Formula	Symmetry	Case	Functional	Remark	Result
trigonal GaBAs₂ (112̄0) surface	P3m1, #156	14.6 Å film	hybrid DFT (HSE06)	-	E_surf 0.32 J/m2
hexagonal BaGe₂ (barium digermanide)	P6/mmm, #191	-	DFT (PBEsol)	doubtful	near-Fermi-level density of states (DOS, window half-width ≈ 0.4 eV) 0.517 states/eV per atom